First-principles data

CsMnPuCl6 [No. 149] by r2SCAN+U+rVV10 => magnetization M 0.00 Bohr magnetons per atom
Ti4CoSn [No. 124] by DFT-r2SCAN => magnetization M 0.00 Bohr magnetons per atom
Y2Ni16Ga [No. 160] by DFT-r2SCAN => magnetization M 0.34 Bohr magnetons per atom
Ba2SrIn2 [No. 164] by DFT-r2SCAN => magnetization M 0.00 Bohr magnetons per atom
Hf3FeRh2GaAl2 [No. 44] by DFT-r2SCAN => magnetization M 0.22 Bohr magnetons per atom
NiAu3 [No. 139] by DFT-r2SCAN => magnetization M 0.00 Bohr magnetons per atom
CdMnIn2Cl6 [R-3] by r2SCAN+U+rVV10 => magnetization M 0.00 Bohr magnetons per atom
CsKMn2Br6 [C2/c] by r2SCAN+U+rVV10 => magnetization M 0.00 Bohr magnetons per atom
Cu3PdCl8 [C2/m] by r2SCAN+rVV10 => magnetization M 0.00 Bohr magnetons per atom
NbNiPd6 [No. 69] by DFT-r2SCAN => magnetization M 0.00 Bohr magnetons per atom
Mn2Se3 [No. 166] by r2SCAN+rVV10 => magnetization M 1.60 Bohr magnetons per atom
CrPd7Cu4 [C2/m] by DFT-r2SCAN => magnetization M 0.00 Bohr magnetons per atom